PdRu in C2/m by PBEsol => avg. distance from Ru to its 12 NNs 2.695 angstrom, avg. distance from Pd to its 12 NNs 2.708 angstrom
FeRu in C2/m by PBEsol => avg. distance from Ru to its 12 NNs 2.553 angstrom, avg. distance from Fe to its 12 NNs 2.543 angstrom